With PBEsol, we obtain for Sr2GeO4 (Ama2) a formation energy of -2.5 eV per atom.
Calculations on GaIn2As2Sb (P3m1, trigonal) ([0001] axis strained uniaxially by +1.6%) with HSE06 yield a computed band gap of 0.0 eV.